First-principles data

Cu<sub>2</sub>PtC<sub>6</sub>N<sub>8</sub>H<sub>6</sub> in P-3m1, neutral point defect C<sub>Cu</sub>, supercell size: 69 atoms by r2SCAN+D3(BJ) → net spin magnetization integrated over the cell 1 μ_B, largest local magnetic moment (spin contribution) 0.648 μ_B
YInO3 in P63cm, Pb substituting for In, 1 in 6 by vdW-DF2 → net spin magnetization integrated over the cell 0.938 μ_B, largest local magnetic moment (spin contribution) 0.174 μ_B
Tl<sub>2</sub>ReCl<sub>6</sub> in Fm-3m, point defect Cd<sub>Tl</sub>, substituted fraction x = 1/8 by LDA (remark: not the ground state) → net spin magnetization integrated over the cell 11 μ_B, largest local magnetic moment (spin contribution) 2.059 μ_B
Mg<sub>4</sub>TiSiO<sub>8</sub> in C2/m, point defect Bi<sub>Si</sub>, substituted fraction x = 1/4 by r2SCAN+D3(BJ)-ATM → net spin magnetization integrated over the cell 1 μ_B, largest local magnetic moment (spin contribution) 0.205 μ_B
Y2ZnMnO6 in C2/m, neutral O interstitial, 40-atom cell by LDA → net spin magnetization integrated over the cell 14 μ_B, largest local magnetic moment (spin contribution) 2.861 μ_B
KMnF3 in Pnma, O substituting for F (3-fold site), 8.33% O by HSE06 (remark: not the ground state) → net spin magnetization integrated over the cell 19 μ_B, largest local magnetic moment (spin contribution) 4.436 μ_B
chalcopyrite AgAlTe<sub>2</sub>, point defect Ni<sub>Ag</sub>, substituted fraction x = 1/8 by r2SCAN+rVV10 → net spin magnetization integrated over the cell 1 μ_B, largest local magnetic moment (spin contribution) 0.866 μ_B
MgY<sub>2</sub>HfO<sub>6</sub> in R3, neutral point defect Mg<sub>Hf</sub>, supercell size: 40 atoms by LDA → net spin magnetization integrated over the cell 1.999 μ_B, largest local magnetic moment (spin contribution) 0.180 μ_B
ScHf<sub>2</sub>NbO<sub>8</sub> in I-4, neutral point defect Sc<sub>Hf</sub> (8-fold site), supercell size: 24 atoms by BEEF-vdW → net spin magnetization integrated over the cell 0.921 μ_B, largest local magnetic moment (spin contribution) 0.080 μ_B
Rb4SSe in R-3m, Sr substituting for Rb (10-fold site), 1 in 16 by B3PW91 → net spin magnetization integrated over the cell 1 μ_B, largest local magnetic moment (spin contribution) 0.015 μ_B
Ca<sub>2</sub>MnBr<sub>6</sub> in P-31m, neutral point defect Ca<sub>i</sub>, supercell size: 27 atoms by rVV10 → net spin magnetization integrated over the cell 13 μ_B, largest local magnetic moment (spin contribution) 4.365 μ_B
In<sub>2</sub>Al<sub>6</sub>P<sub>5</sub>As<sub>3</sub> in P3m1, neutral point defect V<sub>P</sub> (site 3 of 5), supercell size: 48 atoms by PBEsol (remark: doubtful: the moment doesn't fit the electron count, so bands are partly filled on this k-mesh) → net spin magnetization integrated over the cell 0.501 μ_B, largest local magnetic moment (spin contribution) 0.045 μ_B